Computed values

| Compound | System | Functional | Remark | Dissociation energy at 0 K [eV] |
|---|---|---|---|---|
| anion fragmentation (InCl(OH)₂⁻ → InCl(OH) + OH⁻, gas phase) | - | ωB97M-V//ωB97X-D3(BJ) | not checked against measurements | 3.51 |
| gas-phase dissociation SiMeF3⁻ → SiF3⁻ + CH3 | - | ωB97M-V//ωB97X-D3(BJ) | not checked against measurements; the ion is at best metastable | 0.94 |
| gas-phase dissociation GeMeBr⁻ → GeBr + CH3⁻ | - | ωB97M-V//ωB97X-D3(BJ) | not checked against measurements | 3.72 |
| Cl loss from NbOCl₃⁺ to give NbOCl₂⁺ in the gas phase | - | ωB97M-V//ωB97X-D3(BJ) | not checked against measurements | 1.49 |
| [Ge(NH₂)]⁻ → NH₂ + Ge⁻ (gas phase) | - | ωB97M-V//ωB97X-D3(BJ) | not checked against measurements | 2.63 |
| the gas-phase dissociation Se(OMe)⁺ → Se + OCH3⁺ (rearranged) | - | ωB97M-V//ωB97X-D3(BJ) | not checked against measurements | 0.77 |
| gas-phase dissociation MgCl(OiPr)⁻ → Mg(OiPr)⁻ + Cl | - | ωB97M-V//ωB97X-D3(BJ) | not checked against measurements | 4.19 |
| gas-phase dissociation MeCp⁻ → C5H4 (SMILES [C]1C=CC=C1) + CH3⁻ | parent molecule: methylcyclopentadienyl radical | ωB97M-V//ωB97X-D3(BJ) | not checked against measurements | 6.09 |
| gas-phase dissociation AuMe(N2)⁻ → AuMe⁻ + N2 | - | ωB97M-V//ωB97X-D3(BJ) | not checked against measurements | 0.06 |
| the gas-phase dissociation SiCl(OH)⁻ → SiCl⁻ + OH | - | ωB97M-V//ωB97X-D3(BJ) | not checked against measurements | 4.58 |
| unimolecular decomposition of the isolated Sn(OH)₃ cation to Sn(OH)₂ + OH⁺ | - | ωB97M-V//ωB97X-D3(BJ) | not checked against measurements | 6.67 |
| gas-phase release of a singly charged chlorine cation from CF₂Cl⁺ to form CF₂ | - | ωB97M-V//ωB97X-D3(BJ) | not checked against measurements | 6.62 |
| the gas-phase dissociation C2F5CH=CH2⁻ (much stretched) → CH2CHCF2CF2 + F⁻ | parent molecule: 3,3,4,4,4-pentafluoro-1-butene | ωB97M-V//ωB97X-D3(BJ) | not checked against measurements; the ion is at best metastable; a dipole-bound anion wouldn't show in this basis | 1.89 |
| the gas-phase dissociation CHFBr⁺ → CFBr + H⁺ | - | ωB97M-V//ωB97X-D3(BJ) | not checked against measurements | 8.41 |
| gas-phase dissociation SnF4(CO)⁻ (in loosely held pieces) → SnF3(CO)⁻ (as loosely held pieces) + F | - | ωB97M-V//ωB97X-D3(BJ) | not checked against measurements | 2.83 |
| the gas-phase dissociation GeH2(SMe2)⁻ (in loosely held pieces) → GeH2⁻ + Me2S | - | ωB97M-V//ωB97X-D3(BJ) | not checked against measurements | 0.29 |
| the gas-phase dissociation CF3I⁻ → CF3⁻ + I | - | ωB97M-V//ωB97X-D3(BJ) | not checked against measurements | 1.62 |
| gas-phase dissociation SnEtCl2⁻ → SnEtCl + Cl⁻ | - | ωB97M-V//ωB97X-D3(BJ) | not checked against measurements | 2.11 |
| the gas-phase dissociation YMe2(OH)⁻ → YMe2⁻ + OH | - | ωB97M-V//ωB97X-D3(BJ) | not checked against measurements | 5.12 |
| the gas-phase dissociation Fe(CO)3(OH2)⁺ → Fe(CO)3 + H2O⁺ | - | ωB97M-V//ωB97X-D3(BJ) | not checked against measurements; a ground state's spin is unsure | 7.15 |
| the gas-phase dissociation SiBr(NMe2)3⁺ → Si(NMe2)3 + Br⁺ | - | ωB97M-V//ωB97X-D3(BJ) | not checked against measurements | 8.46 |
| Cl⁻ formation from gas-phase TaF₂Cl₂⁻ by neutral loss of TaF₂Cl | - | ωB97M-V//ωB97X-D3(BJ) | not checked against measurements | 2.61 |
| the gas-phase dissociation CH2tBu⁺ (rearranged) → tBu⁺ + CH2 | parent molecule: neopentyl radical | ωB97M-V//ωB97X-D3(BJ) | not checked against measurements | 4.27 |
| gas-phase dissociation MoCl(NMe2)⁻ → Mo(NMe2) + Cl⁻ | - | ωB97M-V//ωB97X-D3(BJ) | not checked against measurements; a ground state's spin is unsure | 2.07 |
| the gas-phase dissociation TaF5(py)⁺ → TaF5⁺ + pyridine | py: pyridine | ωB97M-V//ωB97X-D3(BJ) | not checked against measurements | 4.56 |
| the gas-phase dissociation PtOBr2⁻ → PtOBr⁻ + Br | - | ωB97M-V//ωB97X-D3(BJ) | not checked against measurements | 1.93 |
| gas-phase dissociation AsH2(NHtBu)⁺ → AsH2⁺ + NHtBu | - | ωB97M-V//ωB97X-D3(BJ) | not checked against measurements; the ion is at best metastable | 3.89 |
| gas-phase dissociation Ni(CO)3(NCMe)⁻ (in loosely held pieces) → Ni(CO)2(NCMe)⁻ + CO | NCMe: acetonitrile | ωB97M-V//ωB97X-D3(BJ) | not checked against measurements; the double hybrid and the other functionals disagree | 1.63 |
| the gas-phase dissociation SnH2(CF3)⁺ → SnH2 + CF3⁺ | - | ωB97M-V//ωB97X-D3(BJ) | not checked against measurements | 2.63 |
| H loss from SiH₂Cl⁺ to give SiHCl⁺ in the gas phase | - | ωB97M-V//ωB97X-D3(BJ) | not checked against measurements | 3.75 |
| gas-phase reaction CuCl(PF₃)⁻ → Cu(PF₃)⁻ + Cl | - | ωB97M-V//ωB97X-D3(BJ) | not checked against measurements | 4.66 |
| gas-phase reaction OsH₄⁻ → OsH₃⁻ + H | - | ωB97M-V//ωB97X-D3(BJ) | not checked against measurements; a ground state's spin is unsure | 2.90 |